DFT results

Formula & Symmetry & Method & Remark & Result \\
\hline
zinc indium aluminum selenide ZnInAlSe$_4$ & I-4, #82 & r2SCAN+rVV10 and r2SCAN & signs depend on the cell's orientation & piezoelectric strain coefficient (d14) 5.8 pC/N; piezoelectric strain coefficient (d15) 1.1 pC/N; piezoelectric strain coefficient (d31) 1.1 pC/N; piezoelectric strain coefficient (d36) 4.9 pC/N \\
Sr3Cu2Sc2O5Se2 & I4/mmm & r2SCAN & - & energy above hull 9 meV/atom; cohesive energy 5.52 eV/atom; density 5.31 g/cm³ \\